## Ca$_{12}$Si$_{3}$GeO$_{4}$ (Pmm2)
PBE+D3(BJ) results
mixing energy relative to Ca$_{3}$SiO and Ca$_{3}$GeO in the Imma structure: 0.138 meV per atom

## Ca$_{6}$SiGeO$_{2}$ (Imm2)
PBE+D3(BJ) results
mixing energy relative to Ca$_{3}$SiO and Ca$_{3}$GeO in the Imma structure: 0.241 meV per atom